Within PBEsol, the band of the bend of SiH bonded to two Cl and Si (the higher in wavenumber of 2 such; one mode per cell) at the reacting site after the step SiH2Cl2(g) → SiHCl2* + H* (at two bonded surface atoms (bare Si and bare Si)) on Si(110) with adsorbed H covering the rest of the surface (1.3 nm² supercell) (remark: not checked against measurements; the product may have lower forms; rough, from few k-points) is found to have an infrared intensity (per cell, summed over both in-plane directions) of 79 km/mol.
The band of the Si-O stretch of OH bonded to Si (mixed with the bend of OH bonded to Si; motion of the slab's own bonds; 3 modes per cell) at the reacting site before the step O-H* + MoOCl4 → O-MoOCl3* + HCl on SiO2(101) (α-cristobalite, 4.9 single silanols/nm²) (1.6 nm² supercell) was studied in PBEsol (remark: not checked against measurements; rough, from few k-points), where its infrared intensity (per cell, summed over both in-plane directions) equals 430 km/mol.
The band of the antisymmetric N-H stretch of hydrogen-bonded NH2 bonded to two Si (one mode per cell) at the reacting site after the step N-MoF5* + NH3 → N-MoF4(NH2)* + HF (earlier: MoF6 binds at N-H and loses F as HF; one surface proton had also moved) on β-Si3N4(0001) with 6.0 NH2/nm² and 6.0 NH/nm² (1.5 nm² supercell) was studied in rev-vdW-DF2 (remark: not checked against measurements; the product may have lower forms), where its infrared intensity (per cell, field normal to the surface) equals 120 km/mol.